Simulation summary

BaPO3 in P321, No. 150
functional: r2SCAN meta-GGA
net magnetic moment μ: 0.0 μB/atom

CaIn2Sn in P4/mmm, No. 123
functional: r2SCAN meta-GGA
net magnetic moment μ: 0.0 μB/atom

Ca4In3Si in Im-3m, No. 229
functional: r2SCAN meta-GGA
net magnetic moment μ: 0.0 μB/atom

Ba2IrPtBr in P-6m2, No. 187
functional: r2SCAN+rVV10
net magnetic moment μ: 0.0 μB/atom